Calculated properties

RPBE on r2SCAN geometries gives B-for-W substitution in amorphous W$_{50}$Si$_{20}$N$_{30}$ (site average) (remark: not checked against measurements; a learned potential made the glass; some hops don't start from their lowest state; the glass settled further at some sites; sites were chosen for an easy hop of the host's atom) a barrier to hop into a neighbouring W vacancy of 1.44 eV.